Ba2NI (space group R-3m) / r2SCAN0 / theoretical E_g (direct): 2.833 eV
Ca2As2O7 (space group C2/m), on the lattice of Ca2Ta2O7 / GW (G0W0 from HSE06) / theoretical E_g (direct): 6.431 eV
Bi2O2Se (space group I4/mmm) / PBE0 / theoretical E_g (direct): 2.845 eV
InScAlN3 (space group P2/m) / AM05 / theoretical E_g (direct): 1.612 eV
HgRbKTe (space group F-43m) / r²SCAN / theoretical E_g (direct): 2.273 eV
AlN, +1% strain applied along the [0001] axis / PBEsol+D3(BJ) / theoretical E_g (direct): 4.218 eV [observed: unstrained AlN (adamantine, P63mc): band gap = 6.2 eV (300 K)]
half-Heusler NbIrGe (space group F-43m) / HSE12s / theoretical E_g (direct): 2.035 eV
TiHfSSe3 (space group P3m1) / HSE12 / theoretical E_g (direct): 1.011 eV
Sc2O3 (space group R-3) / HSE / theoretical E_g (direct): 5.938 eV [observed: Sc2O3 (Ia-3): band gap = 6.0 eV (approximate)]
Mg4SeTe3 (space group R3m), under biaxial strain of -0.8% in the (0001) plane / HSE / theoretical E_g (direct): 2.797 eV
LiNbO3-type MgTiO3 (space group R3c), +1% biaxial strain in the (10-10) plane / DD-r2SCANH / theoretical E_g (direct): 6.046 eV [observed: unstrained MgTiO3 (geikielite, R-3): band gap = 3.7 eV]
ZnO, +1.6% equibiaxial strain in (11-20), other strain components zero / GGA-PBEsol / theoretical E_g (direct): 0.646 eV [observed: unstrained ZnO (P63mc): band gap = 3.37 eV (300 K)]